Simulation summary

| crystal | symmetry | case | method | remark | result |
|---|---|---|---|---|---|
| monoclinic CuAl | C2/m, #12 | Mg at the Al position, 4i Wyckoff site of Al, closest atom Cu at a distance of 2.50 Å, unit cell with β = 125° | r²SCAN | not checked against measurements | formation energy relative to the most stable Mg site in the extreme Cu-rich limit, where a native defect has zero formation energy 0.12 eV; formation energy relative to the most stable Mg site in the extreme Al-rich limit, where a native defect has zero formation energy 0.12 eV; formation energy relative to the most stable Mg site, at the midpoint of the chemical potential range 0.12 eV |
| cubic nickel monoaluminide | Pm-3m, #221 | Mg at the Ni position | RPBE | not checked against measurements | formation energy relative to the most stable Mg site in the extreme Ni-rich limit, where a native defect has zero formation energy 2.12 eV; formation energy relative to the most stable Mg site in the extreme Al-rich limit, where a native defect has zero formation energy 0.31 eV; formation energy relative to the most stable Mg site, at the midpoint of the chemical potential range 1.22 eV |